Formula	Space group	Functional	Incompressibility [GPa]
NiCo3Ti2Si4	C222	SevenNet-l3i5 (machine-learned potential)	197